monoclinic ZrO2 (P21/c), F on O's site next to Y on Zr's site, charge +1, spin 1/2, on the O site with 3 Zr at a mean 2.09 Å, about C1 symmetry, nucleus: Zr with 7 O at 2.06 to 2.27 Å, 4.3 Å from the atom with the most spin
functional: r2SCAN on HSE06 geometries
remark: the isotropic part lacks core polarization; in a test radical the isotropic part was over 25% off the all-electron value
axial hyperfine parameter b of ⁹¹Zr (defined by A∥ = a + 2b): -0.53 MHz